DFT results

crystal; case; functional; remark; result
a regular Si-O bond near the interface of SiO2 on Si0.5Ge0.5(001) strained to Si; 0.6 Å into the Si0.5Ge0.5 from interface 1, total charge 0, reaction: Si-O + HF → Si-F + H-O; HISS + transition-state theory with a kT/h prefactor; "one path at one site in one model; not checked against measurements"; "log10 of the forward rate constant (s⁻¹) from the ZPE-corrected barrier at 125 °C 0.1; log10 of the forward rate constant (s⁻¹) from the ZPE-corrected barrier at 400 °C 5.5; base-10 logarithm of the reverse rate constant (s⁻¹) including zero-point energy at 125 °C 6.9; base-10 logarithm of the reverse rate constant (s⁻¹) including zero-point energy at 400 °C 9.6"
O vacancy in the vicinity of the a-Al₂O₃/a-ZrO₂ interface; 0.1 Å into the amorphous Al2O3 from interface 1, total charge +2, reaction: H in the O vacancy + H on a nearby anion → the vacancy + H2; HISS + transition-state theory with a kT/h prefactor; "one path at one site in one model; may include a change elsewhere in the stack; not checked against measurements"; "log10 of the forward rate constant (s⁻¹) from the ZPE-corrected barrier at 125 °C 8.7; log10 of the forward rate constant (s⁻¹) from the ZPE-corrected barrier at 400 °C 10.6"
O dangling bond (backed by two Al) near the interface of amorphous Al₂O₃ on monolayer WSe₂; 1.3 Å into the amorphous Al2O3 from interface 1, total charge 0, reaction: O-H → bare O + H on a nearby anion; HSE06+D3(BJ) + transition-state theory with a kT/h prefactor; "one path at one site in one model; may include a change elsewhere in the stack; not checked against measurements"; "log10 of the forward rate constant (s⁻¹) from the ZPE-corrected barrier at 125 °C 7.4; log10 of the forward rate constant (s⁻¹) from the ZPE-corrected barrier at 400 °C 9.9; base-10 logarithm of the reverse rate constant (s⁻¹) including zero-point energy at 125 °C 8.4; base-10 logarithm of the reverse rate constant (s⁻¹) including zero-point energy at 400 °C 10.5"
Ge dangling bond back-bonded to three O atoms near the GeO₂/Ge(001) interface; 3.7 Å into the amorphous GeO2 from interface 2, total charge 0, reaction: Ge-Cl + H2O → Ge-OH + HCl; HISS + transition-state theory with a kT/h prefactor; "one path at one site in one model; not checked against measurements"; "log10 of the forward rate constant (s⁻¹) from the ZPE-corrected barrier at 125 °C 5.4; log10 of the forward rate constant (s⁻¹) from the ZPE-corrected barrier at 400 °C 8.7; base-10 logarithm of the reverse rate constant (s⁻¹) including zero-point energy at 125 °C -1.3; base-10 logarithm of the reverse rate constant (s⁻¹) including zero-point energy at 400 °C 4.7"
a Ge dangling bond (backed by two Si and one Ge) near the interface of SiO2 on relaxed Si0.75Ge0.25(001); 0.9 Å into the Si0.75Ge0.25 from interface 1, total charge 0, reaction: Ge• + HF → Ge-F + H; HSE06 + transition-state theory with a kT/h prefactor; "one path at one site in one model; the released atom ends up bonded, not free; not checked against measurements"; "log10 of the forward rate constant (s⁻¹) from the ZPE-corrected barrier at 125 °C -2.0; log10 of the forward rate constant (s⁻¹) from the ZPE-corrected barrier at 400 °C 4.3"
dangling bond on a Si atom back-bonded to two Si atoms and one O atom near the HfO₂/SiO₂/Si(001) interface (model 2); 0.5 Å into the Si from interface 1, the upper (001) face of Si against SiO2, total charge 0, reaction: Si• + H2O → Si-OH + H; LC-ωPBE + transition-state theory with a kT/h prefactor; "one path at one site in one model; the released atom ends up bonded, not free; not checked against measurements"; "log10 of the forward rate constant (s⁻¹) from the ZPE-corrected barrier at 125 °C 8.5; log10 of the forward rate constant (s⁻¹) from the ZPE-corrected barrier at 400 °C 10.5; base-10 logarithm of the reverse rate constant (s⁻¹) including zero-point energy at 125 °C -15.4; base-10 logarithm of the reverse rate constant (s⁻¹) including zero-point energy at 400 °C -3.6"
SiO₂ on (001) silicon (model 3); Si dangling bond (backed by three Si, a centre of the Pb family) near the interface, 0.9 Å into the Si from interface 1, total charge 0, reaction: Si-H + NH3 → Si-NH2 + H2; RPBE + transition-state theory with a kT/h prefactor; "one path at one site in one model; not checked against measurements"; "log10 of the forward rate constant (s⁻¹) from the ZPE-corrected barrier at 125 °C -1.2; log10 of the forward rate constant (s⁻¹) from the ZPE-corrected barrier at 400 °C 4.8; base-10 logarithm of the reverse rate constant (s⁻¹) including zero-point energy at 125 °C -0.6; base-10 logarithm of the reverse rate constant (s⁻¹) including zero-point energy at 400 °C 5.2"
near-interface Si dangling bond with one Ge and two Si back-bonds under HfO₂/SiO₂ on Si-strained Si₀.₇₅Ge₀.₂₅(001); 0.4 Å into the Si0.75Ge0.25 from interface 1, the upper (001) face of Si0.75Ge0.25 against SiO2, total charge 0, reaction: Si-H + HF → Si-F + H2; r²SCAN+rVV10 + transition-state theory with a kT/h prefactor; "one path at one site in one model; not checked against measurements"; "log10 of the forward rate constant (s⁻¹) from the ZPE-corrected barrier at 125 °C -13.8; log10 of the forward rate constant (s⁻¹) from the ZPE-corrected barrier at 400 °C -2.7; base-10 logarithm of the reverse rate constant (s⁻¹) including zero-point energy at 125 °C -18.0; base-10 logarithm of the reverse rate constant (s⁻¹) including zero-point energy at 400 °C -5.1"